BEEF-vdW on rev-vdW-DF2 geometries run on bare tetragonal SrTiO3(001), SrO-ended, ordered monolayer of the phosphonic acid C4H11O3P (R-PO(OH)2 → RPO3H* + H*, R = butyl, H* on a surface anion), 2.2 molecules per nm², 2 per cell (remark: not checked against measurements; protons moved, so the layer isn't quite the equation's product; includes a rearrangement of the surface) finished: average reaction energy per adsorbate (uncoated surface and gas as reference, negative = favourable) = -3.42 eV
BEEF-vdW on rev-vdW-DF2 geometries run on clean Ag(111) single-crystal surface, ordered monolayer of the phosphonic acid C8H19O3P (R-PO(OH)2 → RPO3* + H2, R = octyl), 3.97 molecules per nm², 2 per cell (remark: not checked against measurements) finished: average reaction energy per adsorbate (uncoated surface and gas as reference, negative = favourable) = 0.14 eV, work function Φ of the uncoated substrate = 4.67 eV
rev-vdW-DF2 run on bare CoSi2(111), ending in a Si-Co-Si trilayer, ordered monolayer of the thiol C8H18S (R-SH → RS* + ½ H2, R = octyl), 4.1 molecules per nm², 2 per cell (remark: not checked against measurements) finished: average reaction energy per adsorbate (uncoated surface and gas as reference, negative = favourable) = -1.90 eV, monolayer formation energy per unit area from the uncoated surface and the gas (negative if favourable) = -7.8 eV/nm², work function Φ of the uncoated substrate = 5.32 eV
optB88-vdW on rev-vdW-DF2 geometries run on clean Cu(100) single-crystal surface, ordered monolayer of the alcohol C18H38O (R-OH → RO* + ½ H2, R = octadecyl), 4.51 molecules per nm², 2 per cell (remark: not checked against measurements) finished: average reaction energy per adsorbate (uncoated surface and gas as reference, negative = favourable) = -2.56 eV
BEEF-vdW on rev-vdW-DF2 geometries run on bare monoclinic ZrO2(-111) substrate, ordered monolayer of the carboxylic acid C12H25NO2 (R-COOH → RCOO* + H*, R = 11-aminoundecyl, H* on a surface anion), 4.51 molecules per nm², 2 per cell (remark: not checked against measurements) finished: average reaction energy per adsorbate (uncoated surface and gas as reference, negative = favourable) = -2.17 eV
r²SCAN+rVV10 on rev-vdW-DF2 geometries run on bare Ni(111), ordered monolayer of the carboxylic acid C7HF5O2 (R-COOH → RCOO* + ½ H2, R = pentafluorophenyl), 3.21 molecules per nm², 2 per cell (remark: not checked against measurements) finished: average reaction energy per adsorbate (uncoated surface and gas as reference, negative = favourable) = -1.70 eV, work function Φ of the uncoated substrate = 5.01 eV
BEEF-vdW on rev-vdW-DF2 geometries run on bare AlN(10-10), ordered monolayer of the amine C4H11N (R-NH2 → RNH2*, R = butyl), 2.59 molecules per nm², 2 per cell (remark: not checked against measurements; protons moved, so the layer isn't quite the equation's product) finished: average reaction energy per adsorbate (uncoated surface and gas as reference, negative = favourable) = -2.54 eV
optB88-vdW on rev-vdW-DF2 geometries run on Si(111), with one OH on each top Si atom, ordered monolayer of the aminosilane C22H49NSi (O-H* + R-SiMe2(NMe2) → O-SiMe2R* + HNMe2, R = octadecyl), 2.23 molecules per nm², 2 per cell (remark: not checked against measurements) finished: average reaction energy per adsorbate (uncoated surface and gas as reference, negative = favourable) = -2.74 eV
rev-vdW-DF2 run on clean Al(111) single-crystal surface, ordered monolayer of the amine C10H6F17N (R-NH2 → RNH2*, R = 1H,1H,2H,2H-perfluorodecyl), 2.9 molecules per nm², 1 per cell (remark: not checked against measurements; a thicker slab binds a little more weakly) finished: average reaction energy per adsorbate (uncoated surface and gas as reference, negative = favourable) = -1.34 eV, monolayer formation energy per unit area from the uncoated surface and the gas (negative if favourable) = -3.9 eV/nm²
BEEF-vdW on rev-vdW-DF2 geometries run on clean Nb(110) single-crystal surface, ordered monolayer of the phosphonic acid C6H7O3P (R-PO(OH)2 → RPO3H* + ½ H2, R = phenyl), 4.34 molecules per nm², 2 per cell (remark: not checked against measurements) finished: average reaction energy per adsorbate (uncoated surface and gas as reference, negative = favourable) = -2.79 eV, work function Φ of the uncoated substrate = 4.68 eV
BEEF-vdW on rev-vdW-DF2 geometries run on clean Au(111) single-crystal surface, ordered monolayer of the alcohol C18H38O (R-OH → RO* + ½ H2, R = octadecyl), 3.92 molecules per nm², 2 per cell (remark: not checked against measurements; without the herringbone reconstruction) finished: average reaction energy per adsorbate (uncoated surface and gas as reference, negative = favourable) = 0.07 eV, work function Φ of the uncoated substrate = 5.39 eV
rev-vdW-DF2 run on clean Rh(111) single-crystal surface, ordered monolayer of the thiol C2H6S (R-SH → RS* + ½ H2, R = ethyl), 4.02 molecules per nm², 1 per cell (remark: not checked against measurements) finished: average reaction energy per adsorbate (uncoated surface and gas as reference, negative = favourable) = -2.05 eV, monolayer formation energy per unit area from the uncoated surface and the gas (negative if favourable) = -8.2 eV/nm², work function Φ of the uncoated substrate = 5.46 eV